Computed values

Compound & Space group & Method & Result \\
\hline
OF & C2 & r2SCAN+rVV10 & compression modulus 10 GPa \\
trigonal WBSe$_{3}$ & P-3m1 & HSE06+D3 & magnetization M 0.0 μB per atom \\